We ran LAK on r2SCAN geometries on an O atom (bonded to 1 In and 2 Ga; 2.50 Å from the defect) at an O vacancy with one H 2.7 Å away (charge -1; as H on metal; the missing O was bonded to 2 In and 1 Ga; the metals nearest to the vacant site are In at 1.5 Å, Ga at 1.7 Å, In at 2.9 Å, Zn at 3.2 Å and In at 3.3 Å) in amorphous indium gallium zinc oxide with an atomic ratio of In:Ga:Zn = 3:1:1 (remark: such values missed their lab check; a learned potential made the glass; metals trap two of the electrons, and in HSE06 such forms are almost never as stable as charge +1; includes a lasting rearrangement of the glass) and found that its NQCC C_Q for ¹⁷O is 4.31 MHz. We ran DFT-r2SCAN on an O atom (bonded to 1 In and 2 Ga; 2.17 Å from the defect) at an O vacancy holding two H (charge +2; as one H on metal and a hydroxyl; the missing O was bonded to 1 In and 2 Ga; nearest metals Ga at 1.8 Å, Ga at 1.9 Å, In at 2.5 Å, Ga at 3.2 Å and Ga at 3.6 Å) in a-In-Ga-O (cation ratio In:Ga = 1:5) (remark: such values missed their lab check; a learned potential made the glass) and found that its NQCC C_Q for ¹⁷O is 6.55 MHz and its quadrupole asymmetry parameter η is 0.29. When an O atom (bonded to 1 In, 1 Ga and 1 Zn at 1.83 to 2.09 Å) in amorphous indium gallium zinc oxide with an atomic ratio of In:Ga:Zn = 1:4:1 (pristine structure from quench run 5) is calculated with r2SCAN with semicore states (remark: such values missed their lab check; a learned potential made the glass), the NQCC C_Q for ¹⁷O is 5.19 MHz. We ran DFT-r2SCAN on an O atom (bonded to 2 Ga and 1 Zn; 3.49 Å from the defect) at interstitial H (charge -1; as H on metal; nearest metals Zn at 1.6 Å, Zn at 1.7 Å, Ga at 2.8 Å, Ga at 3.3 Å and Zn at 3.4 Å) in amorphous Ga-Zn oxide (Ga:Zn = 1:1) (remark: such values missed their lab check; a learned potential made the glass; usually not the lowest form at this charge; includes a lasting rearrangement of the glass) and found that its NQCC C_Q for ¹⁷O is 4.62 MHz and its quadrupole asymmetry parameter η is 0.68. When an O atom (bonded to 4 In; 2.69 Å from the defect) at an O vacancy holding one H (charge +1; as H on metal; the missing O was bonded to 4 In; nearest metals In at 2.1 Å, In at 2.2 Å, In at 2.2 Å, In at 2.4 Å and In at 3.8 Å) in a-In-Zn-O (cation ratio In:Zn = 5:1) is calculated with LAK on r2SCAN geometries (remark: such values missed their lab check; a learned potential made the glass; includes a lasting rearrangement of the glass), the NQCC C_Q for ¹⁷O is -2.11 MHz. We ran HSE06 on r2SCAN geometries on an O atom (bonded to 3 Ga; 3.92 Å from the defect) at interstitial H (charge +1; as a hydroxyl; nearest metals Ga at 2.3 Å, Ga at 2.3 Å, Ga at 2.5 Å, Ga at 3.3 Å and Ga at 3.3 Å) in a-Ga-Zn-O (cation ratio Ga:Zn = 5:1) (remark: such values missed their lab check; a learned potential made the glass) and found that its NQCC C_Q for ¹⁷O is 4.68 MHz. We ran LAK on r2SCAN geometries on an O atom (bonded to 2 Ga and 2 Zn; 3.64 Å from the defect) at interstitial H (charge -1; as a hydroxyl; nearest metals Zn at 2.4 Å, Ga at 2.4 Å, Ga at 2.4 Å, Zn at 2.5 Å and Ga at 2.6 Å) in a-Ga-Zn-O (cation ratio Ga:Zn = 2:1) (remark: such values missed their lab check; a learned potential made the glass; metals trap two of the electrons; includes a lasting rearrangement of the glass) and found that its NQCC C_Q for ¹⁷O is 3.28 MHz. We ran HSE06 on r2SCAN geometries on an O atom (bonded to 3 In; 3.64 Å from the defect) at an O vacancy holding one H (charge +1; as H on metal; the missing O was bonded to 2 In and 1 Ga; nearest metals In at 1.9 Å, Ga at 2.0 Å, In at 2.5 Å, In at 3.4 Å and In at 3.4 Å) in a-In-Ga-O (cation ratio In:Ga = 2:1) (remark: such values missed their lab check; a learned potential made the glass) and found that its NQCC C_Q for ¹⁷O is 5.74 MHz.